Simulation summary

Within r²SCAN, La2O3 [P-3m1] (A-type structure, uniaxial tension along [2-1-10], all other stress components relaxed) (remark: past the first instability in r2SCAN) is found to have a d(La–O) of the most stretched bond at tensile strain ε = 22.5% of 3.174 Å, a d(La–O) of the most stretched bond at tensile strain ε = 25% of 3.201 Å and a d(La–O) of the most stretched bond at tensile strain ε = 27.5% of 3.181 Å.